Calculated properties

Compound & Symmetry & Method & Perceptual lightness L* & a* coordinate in CIELAB color space & b* coordinate in CIELAB colour space & CIELAB chroma \\
\hline
Sr$_{2}$Cu$_{4}$ZnGe$_{3}$ & P-4m2, #115 & DFT (r2SCAN) & 81 & -1 & 12 & 12 \\
CaY$_{4}$Rh$_{5}$ & P4/mmm, #123 & DFT (r2SCAN) & 73 & 5 & 15 & 16 \\
PrCu2Si2 & I4/mmm, #139 & DFT (r2SCAN) & 75 & 4 & 1 & 4 \\
Ca$_{2}$CuRhN$_{2}$ & Pmmm, #47 & DFT (r2SCAN) & 69 & 1 & 8 & 8 \\
Y$_{2}$Mg$_{3}$Ga$_{2}$ & C2/m, #12 & DFT (r2SCAN) & 79 & 1 & 6 & 6 \\
Hf$_{4}$CoZn$_{3}$ & P4/mmm, #123 & DFT (r2SCAN) & 78 & 0.00 & 4 & 4 \\
Ba2Zn4In3Sn & P-4m2 & DFT (r2SCAN) & 79 & 2 & -1 & 3 \\
ScPdZn$_{2}$ & Cmcm, #63 & DFT (r2SCAN) & 81 & -3 & 2 & 4 \\